Simulation summary

At the DFT-r2SCAN level, an O atom (bonded to 1 In and 2 Ga; 2.93 Å from the defect) at interstitial H (charge -1; as H on metal; nearest metals Zn at 1.6 Å, In at 2.1 Å, Ga at 2.3 Å, Ga at 2.9 Å and Ga at 3.0 Å) in a-InGaZnO4 model prepared by cooling at 270 K/ps (remark: such values missed their lab check; a learned potential made the glass; usually not the lowest form at this charge) shows a ¹⁷O quadrupolar coupling constant C_Q of 4.62 MHz and an asymmetry parameter η of the electric field gradient tensor of 0.66. At the HSE06 on r2SCAN geometries level, an O atom (bonded to 1 In, 1 Ga and 1 Zn; 2.96 Å from the defect) at interstitial H (charge -1; as a hydroxyl; nearest metals Zn at 2.5 Å, Ga at 2.5 Å, Zn at 2.5 Å, In at 2.6 Å and In at 2.8 Å) in amorphous mixed oxide of indium, gallium and zinc in the atomic proportions 3:1:1 (remark: such values missed their lab check; a learned potential made the glass; it may ionize in a larger cell; metals trap two of the electrons, and in HSE06 such forms are almost never as stable as charge +1; includes a lasting rearrangement of the glass) shows a ¹⁷O quadrupolar coupling constant C_Q of 4.87 MHz. According to LAK on r2SCAN geometries, an O atom (bonded to 2 In and 2 Zn; 3.61 Å from the defect) at an O vacancy (charge +2; the missing O was bonded to 2 In and 2 Zn; nearest metals Zn at 1.9 Å, In at 2.2 Å, In at 2.3 Å, Zn at 2.5 Å and In at 3.6 Å) in amorphous mixed oxide of indium, gallium and zinc in the atomic proportions 3:1:2 (remark: such values missed their lab check; a learned potential made the glass) has a ¹⁷O quadrupolar coupling constant C_Q of -2.83 MHz. According to HSE06 on r2SCAN geometries, an O atom (bonded to 2 In and 1 Zn; 2.87 Å from the defect) at an O vacancy (charge 0; the missing O was bonded to 4 In; nearest metals In at 1.7 Å, In at 2.2 Å, In at 2.3 Å, In at 2.6 Å and Zn at 3.1 Å) in amorphous In-Zn-O with In:Zn = 1:1 (remark: such values missed their lab check; a learned potential made the glass; includes a lasting rearrangement of the glass) has a ¹⁷O quadrupolar coupling constant C_Q of 5.12 MHz. At the LAK on r2SCAN geometries level, an O atom (bonded to 1 In, 1 Ga and 2 Zn; 2.95 Å from the defect) at an O vacancy holding one H (charge +1; as H on metal; the missing O was bonded to 2 In and 1 Ga; nearest metals Ga at 1.7 Å, In at 2.2 Å, In at 2.3 Å, Zn at 2.7 Å and Zn at 3.5 Å) in amorphous mixed oxide of indium, gallium and zinc in the atomic proportions 4:2:3 (remark: such values missed their lab check; a learned potential made the glass; the sign means little, as η is near 1) shows a ¹⁷O quadrupolar coupling constant C_Q of -3.77 MHz. According to LAK on r2SCAN geometries, an O atom (bonded to 4 Zn; to 3 Zn without the defect; 3.47 Å from the defect) at interstitial H (charge +1; as a hydroxyl; nearest metals Zn at 2.5 Å, Zn at 2.5 Å, In at 2.7 Å, Ga at 2.9 Å and Zn at 3.0 Å) in amorphous mixed oxide of indium, gallium and zinc in the atomic proportions 1:3:6 (remark: such values missed their lab check; a learned potential made the glass; the structure isn't a minimum in HSE06) has a ¹⁷O quadrupolar coupling constant C_Q of 2.18 MHz. At the LAK on r2SCAN geometries level, an O atom (bonded to 2 Ga and 1 Zn; 2.98 Å from the defect) at an O vacancy (charge 0; the missing O was bonded to 3 Ga; nearest metals Ga at 1.4 Å, Ga at 1.6 Å, Ga at 2.3 Å, Ga at 3.4 Å and Zn at 3.4 Å) in amorphous Ga-Zn-O with Ga:Zn = 2:1 (remark: such values missed their lab check; a learned potential made the glass) shows a ¹⁷O quadrupolar coupling constant C_Q of 5.51 MHz.